Formula  Symmetry  Theory  Adsorption energy of H$_{2}$O calculated with this run's functional [eV]  Adsorption energy of NH$_{3}$ calculated with this run's functional [eV]  H$_{2}$O adsorption energy minus NH$_{3}$ adsorption energy with the DFT functional chosen for this attempt [eV]
VMnO$_{4}$(001) slab  Imma, #74  r²SCAN  -0.72  -0.92  0.21